Relaxed structures from a DFT study of the gas-phase abstraction Pt(CH3)2(cod) + NH2 → Pt(cyclo[CH2CH2CHCHCH2CHCHCH])(CH3)2 + NH3; cod: 1,5-cyclooctadiene

They can include metastable forms and fragments. Learned potentials proposed many of the starting structures.

The reactants' complex (10 C, 20 H, 1 N and 1 Pt atoms, doublet), relaxed in ωB97X-D3(BJ):
32
pbc="F F F"
Pt 0.198 0.6 -0.611
C 1.778 0.957 -1.882
H 2.713 0.521 -1.488
H 1.943 2.031 -2.049
H 1.568 0.49 -2.86
C -0.752 2.161 -1.556
H -0.948 1.881 -2.605
H -1.717 2.402 -1.078
H -0.137 3.075 -1.568
C -1.764 -0.334 0.016
H -2.471 0.108 -0.693
C -1.325 0.465 1.057
H -1.711 1.488 1.108
C -0.591 -0.002 2.293
H -1.319 -0.362 3.043
H -0.094 0.883 2.71
C 0.478 -1.083 2.038
H 0.038 -2.091 2.089
H 1.214 -1.037 2.854
C 1.222 -0.936 0.72
H 2.244 -0.552 0.785
C 0.849 -1.538 -0.47
H 1.616 -1.633 -1.245
C -0.391 -2.38 -0.696
H -0.193 -3.423 -0.387
H -0.571 -2.41 -1.782
C -1.657 -1.852 0.004
H -1.714 -2.226 1.036
H -2.54 -2.26 -0.512
N 1.151 2.044 0.797
H 2.113 2.078 0.454
H 0.77 2.936 0.478
